| Compound | Space group | Theory | Spin polarisation of current [%] |
|---|---|---|---|
| Ru2Ba3O7 | Cmmm | r²SCAN+rVV10 | -60 |
| Na3Sr(BO3)2 | P-3m1 | r2SCAN | -100 |
| Rh3Rb8O8 | C2/m | r²SCAN+rVV10 | -21 |
| Fe2LaBa2O7 | I4/mmm | r²SCAN+U | 100 |
| BaYCo2O5 | P1 | r²SCAN+U | -51 |
| Pu2K2Cl7 | Cmmm | r²SCAN+U | 100 |
| Zn3BaCs2F12 | R-3m | r2SCAN | -100 |
| ULiKSe3 | P2_1/m | r²SCAN+rVV10 | 100 |
| La4FeRu3As4O4 | P-42m | r2SCAN | 31 |
| Nb3CaO8 | Cm | r2SCAN | 12 |
| Sc3Br7Cl | Cm | r²SCAN+rVV10 | 100 |
| VCe3Tl3Se8 | R-3m | r²SCAN+rVV10 | 100 |